r2SCAN gives trigonal PtAu2In4Al2 in P-3m1 a crystal density of 9.53 g/cm3, a signed distance to the hull of all other phases (positive above) of 68 meV/atom, an atomisation energy per atom of 3.72 eV atom⁻¹ and a density of states at the Fermi energy of 0.31 per eV per atom.